DFT results

When a helium interstitial defect in NiAl [Pm$\bar{3}$m, #221] (another low-energy site, He with 2 Ni and 4 Al neighbors, 1.43 Å from the nearest ideal Ni lattice position) is calculated with PBEsol on rescaled r²SCAN geometries (remark: not checked against measurements), the ΔE without ZPE vs. the lowest-energy r2SCAN site (He next to 1 Ni and 1 Al) is -0.02 eV.

When a Ga atom (bonded to 5 O; to 4 O without the defect; 2.50 Å from the defect) at an O vacancy (charge +2; the missing O was bonded to 3 Ga; nearest metals Ga at 2.2 Å, Ga at 2.5 Å, Ga at 2.5 Å, Ga at 3.0 Å and Ga at 3.6 Å) in glassy Ga$_{2}$O$_{3}$ is calculated with r2SCAN (remark: not checked against measurements; a learned potential made the glass; without the cell's charged background, about 0.2 eV higher per unit of positive charge; with the core hole its sign may differ), the initial-state chemical shift of the Ga 1s binding energy from its mean in the defect-free film is 0.28 eV and the initial-state contribution to the Ga 1s binding energy shift, referenced to the same atom with no defect present is 0.40 eV.

When an O vacancy with added S near the interface of HfO2 on Si(001) (0.3 Å into the amorphous HfO2 from interface 1, the upper (001) face of Si against HfO2) is calculated with HISS (remark: one site in one model; includes a wider rearrangement of the stack; the same calculation in HSE06 missed its lab check), the (+2/0) charge transition level above the Si VBM is 0.83 eV.

When a missing silicon atom adjacent to a fluorine interstitial defect in 4H-SiC (charge-state-specific ground-state geometry) is calculated with HSE06 (remark: the spin is unsure; not checked against measurements), the lowest eigenvalue of the elastic dipole tensor in charge state 0 (positive for lattice expansion) is 9.5 eV, the second-largest principal component of the elastic dipole tensor for charge state 0 (positive if the defect expands the lattice) is 9.5 eV and the maximum eigenvalue of the elastic dipole tensor P$_{ij}$ for q = 0 (positive = expansive) is 13.4 eV.

When an O atom (bonded to H and C, and to Al of the surface; donating an H bond to O) of intact adsorbed MeOH on hydroxylated (0001)-oriented α-Al$_{2}$O$_{3}$ slab with 5.1 singly coordinated and 5.1 bridging OH groups per nm² (coverage 0.73 × 10¹⁴ cm⁻²) is calculated with r²SCAN on r²SCAN+rVV10 geometries (remark: a bond of the surface opens), the net Bader charge of the oxygen atom in the ground state is -1.29 e, the final-state partial charge on O from Bader analysis, including the charge of the core hole is -0.81 e and the increase in the adsorbate's Bader electron population with the core hole (an overestimate of the charge transfer) is 0.17.

When the first intermediate in the aqueous oxidation of the Ge-Ge bond of GeH2(OH)-GeH3 (a cluster model of germanium) by H2O2 with HCl (3 further explicit waters, etchant at 1 mol/L, its parts already together, multistep oxidation; at this point: adduct) is calculated with B3LYP-D4/C-PCM, the d(Ge–Ge) for the bond to the leaving group is 2.431 Å.

We ran RPBE on a Si dangling bond (backed by three Si, a centre of the Pb family) near the interface of SiO$_{2}$ layer on Si$_{0.75}$Ge$_{0.25}$(110) strained to match silicon in-plane (0.7 Å into the Si0.75Ge0.25 from interface 2, total charge 0, reaction: Si-H + H2O → Si-OH + H2) (remark: one path at one site in one model; the bonds that change differ from those named; the reactants have a lower arrangement; not checked against measurements) and found that its relative energy of the initial configuration (zero: neutral passivated defect alone + gaseous H$_{2}$O) is 1.37 eV.

We ran rev-vdW-DF2 on the reaction SiH3CH3* → CH3* + SiH3* on Ni/Si-terminated NiSi(111) precovered with 1.9 Me-amd per nm² (1.54 nm² cell, Me-amd: N,N'-dimethylacetamidinate) (remark: not checked against measurements; the layer rearranges into a higher form than its reference, and a lower one may exist; the search may have missed a lower arrangement of the layer) and found that its energy of reaction with all species adsorbed separately is -0.70 eV.

We ran RPBE ΔSCF on r²SCAN+rVV10 geometries on a Mo atom (in Cl2Mo; bonded to 2 Cl, and to 3 Ta of the surface) of reacted MoCl5 (split into Cl2Mo (on Ta) and 3 × Cl (on Ta)) on bare θ-TaN(0001), ending in Ta (coverage 1.12 per nm²) (remark: not checked against measurements; the surface is metastable, as it has a lower form; other products may be lower; less sure for a transition metal in a compound) and found that its Mo 3d5/2 core-level shift vs. Mo bonded to 6 C in gaseous molybdenum hexacarbonyl (adsorbate-free surface work function added) is -2.53 eV.

We ran HSE06 ΔSCF on r²SCAN geometries on a Ga atom (neighbours O at 1.81, 1.83 and 1.85 Å; H at 1.67 Å; nearest metal Ga at 2.83 Å; 1.67 Å from the defect) at an O vacancy holding two H (charge +2; as one H on metal and a hydroxyl; the missing O was bonded to 3 Ga; nearest metals Ga at 1.8 Å, Ga at 1.8 Å, Ga at 2.5 Å, Ga at 3.3 Å and Ga at 3.4 Å) in amorphous Ga-Zn oxide (Ga:Zn = 5:1) (remark: not checked against measurements; a learned potential made the glass; without the cell's charged background, about 0.2 eV higher per unit of positive charge) and found that its Ga 2p core-level shift (CLS) from the mean Ga binding energy in the pristine film is 0.82 eV.

We ran HSE06 on r²SCAN+rVV10 geometries on m-ZrO$_{2}$ in P21/c with Se replacing anions on 1.56% of anion sites (variable-cell relaxation to zero stress, Zr$_{32}$O$_{63}$Se supercell) (remark: not checked against measurements) and found that its calculated band gap (counting any defect levels) is 3.90 eV.

When the breaking by OH⁻ in the presence of N(CH$_{3}$)$_{4}$⁺, in water, of the Si-Si bond of an edge SiF$_{2}$-Si on a ten-atom silicon cage capped with H (a (100)-face cluster model of silicon) (3 additional explicit water molecules, 1 M preassociated etchant, alternative associative pathway, not the lowest path found) is calculated with ωB97M-V/C-PCM//B3LYP-D4 (remark: this method missed its lab check; rough, as a constrained structure stands in for a saddle), the activation free energy at 25 °C (largest rise from the reactants or any earlier minimum) is 40.4 kJ mol⁻¹.

We ran transition-state theory with Eckart tunneling on ωB97M-V//ωB97X-D3(BJ) on the addition reaction RuOF$_{4}$ + HBr → Ru(OH)BrF$_{4}$ in the gas phase (remark: not checked against measurements; spin-contaminated; part of the path wasn't followed, so the barrier may be higher; needs a change of spin, so may be far slower; another path, which needs no crossing of spins, may set the rate; a far lower saddle may exist; may be far slower at low pressure) and found that its log10 reaction probability per collision (100 °C, triplet channel, high-pressure limit) is -19.9, its log10 reaction probability per collision (200 °C, triplet channel, high-pressure limit) is -16.3, its log10 reaction probability per collision (300 °C, triplet channel, high-pressure limit) is -13.9 and its log10 reaction probability per collision (400 °C, triplet channel, high-pressure limit) is -12.2.

We ran r²SCAN with HSE06 band edges on a substitutional vanadium impurity at the lead site in PbZrO$_{3}$ [Pbam, #55] (4h lattice site, first shell of 8 O atoms, mean neighbour separation 2.73 Å) (remark: a further charge may be stable; this method missed its lab check) and found that its highest stable charge state is 3 e and its lowest value of q among the stable charge states is -2 e.

When an O atom (neighbours Ga at 1.83 Å (which has 5 O), Zn at 1.83 Å (4 O), Ga at 1.92 Å (3 O); 2.42 Å from the defect) at an O vacancy holding one H (charge -1; as H on metal; the missing O was bonded to 2 Ga and 1 Zn; nearest metals Ga at 1.5 Å, Ga at 1.5 Å, Zn at 2.1 Å, Zn at 3.5 Å and Zn at 3.6 Å) in non-crystalline In–Ga–Zn oxide with [In]:[Ga]:[Zn] = 1:4:1 is calculated with r²SCAN ΔSCF (remark: not checked against measurements; a learned potential made the glass; metals trap two of the electrons, and in HSE06 such forms are almost never as stable as charge +1; without the cell's charged background, about 0.2 eV higher per unit of positive charge), the O 1s core-level shift (CLS) from the mean O binding energy in the pristine film is -0.51 eV.

When C on Si's site in diamond cubic Si [Fd-3m] (neutral) is calculated with PBEsol (partly with r²SCAN force constants) + T-matrix (remark: not checked against measurements), the first (lowest) phonon-scattering resonance frequency, from phase shifts, whether sharp or broad is 6.5 THz.